DFT results

1. In6Se5S, sheet: PBE0@PBE (remark: doubtful) valence band maximum below the vacuum level 6.8 eV
2. SnGeSe2, nanosheet: DFT (PBE) (remark: doubtful) valence band maximum below the vacuum level 4.7 eV
3. NbWReS6, sheet: r2SCAN meta-GGA valence band maximum below the vacuum level 5.9 eV
4. W3S5Se, nanosheet, +0.75% uniaxial strain along the shortest lattice vector: HSE06@PBE (remark: doubtful) valence band maximum below the vacuum level 5.7 eV
5. GeSb2Te4, nanosheet: DFT (PBEsol) valence band maximum below the vacuum level 4.9 eV
6. Sb4S3Te3, nanosheet, +2% in-plane biaxial strain: PBE+D3(BJ) (remark: doubtful) valence band maximum below the vacuum level 6.0 eV
7. NaGaI4, nanosheet, constrained to the NaAlI4 lattice: r2SCAN meta-GGA valence band maximum below the vacuum level 6.2 eV
8. In2SeS, nanosheet, -1% in-plane biaxial strain: DFT (PBE) (remark: doubtful) valence band maximum below the vacuum level 6.3 eV
9. GaCl3, nanosheet: DFT (PBE) valence band maximum below the vacuum level 8.0 eV
10. HfSSe, sheet: PW91 valence band maximum below the vacuum level 5.9 eV
11. Pb2SSe, nanosheet: WC (remark: doubtful) valence band maximum below the vacuum level 4.4 eV
12. SnSe2, sheet, +2.4% uniaxial strain in its plane, at right angles to a shortest lattice vector: HSE06@PBE valence band maximum below the vacuum level 6.5 eV
13. Mo2S3Se, nanosheet, +0.75% uniaxial strain along the shortest lattice vector: HSE06@PBE (remark: doubtful) valence band maximum below the vacuum level 5.7 eV
14. WSeTe, sheet: WC (remark: doubtful) valence band maximum below the vacuum level 5.3 eV
15. Ga4Se3Te3, sheet, on the lattice of Sb4Se3Te3: DFT (PBE) (remark: doubtful: a control may not isolate what it is meant to, or may not be quite as described) valence band maximum below the vacuum level 5.0 eV
16. As2Se3, nanosheet, uniaxial strain of +2.4% in the sheet plane, transverse to the shortest primitive vector, no Poisson relaxation: DFT (PBE) valence band maximum below the vacuum level 5.2 eV
17. TiSnS4, nanosheet, constrained to the ZrSnS4 lattice: r2SCAN meta-GGA valence band maximum below the vacuum level 6.9 eV
18. InGaSSe, nanosheet, -0.5% in-plane biaxial strain: r2SCAN meta-GGA valence band maximum below the vacuum level 6.2 eV
19. GeSe, sheet, on the lattice of GeTe: HSEsol valence band maximum below the vacuum level 5.8 eV
20. W2SSe3, sheet: r2SCAN meta-GGA (remark: doubtful) valence band maximum below the vacuum level 5.3 eV
21. SnPt2Se6, nanosheet: DFT (PBEsol) valence band maximum below the vacuum level 5.4 eV
22. Bi2SeTe2, nanosheet: DFT (PBEsol) valence band maximum below the vacuum level 4.7 eV
23. HfSnS4, sheet: r2SCAN meta-GGA valence band maximum below the vacuum level 6.9 eV
24. SnS2, sheet: HSE03 valence band maximum below the vacuum level 7.3 eV
25. MgSn3O4, nanosheet: HSE06 hybrid DFT (remark: doubtful) valence band maximum below the vacuum level 5.9 eV
26. GaTe, nanosheet: SCAN valence band maximum below the vacuum level 5.5 eV
27. BiSbSe3, sheet: DFT (PBE) valence band maximum below the vacuum level 5.6 eV
28. ScSbSTe2, nanosheet: LAK (remark: doubtful) valence band maximum below the vacuum level 5.9 eV
29. GaSe, nanosheet, +2% in-plane biaxial strain: r2SCAN meta-GGA valence band maximum below the vacuum level 6.0 eV
30. Tl2Ga2SeSTe2, nanosheet: PBEsol+D3(BJ) (remark: doubtful) valence band maximum below the vacuum level 5.1 eV
31. CaZnCl4, nanosheet: HSE06@PBE valence band maximum below the vacuum level 9.0 eV
32. Hf3ZrSe8, sheet, +0.75% biaxial strain in its plane: DFT (PBE) valence band maximum below the vacuum level 5.7 eV